Calculated properties

According to r²SCAN, VIn$_2$F$_4$ (I4/mmm) has a V/N of 17.2 Å³/atom.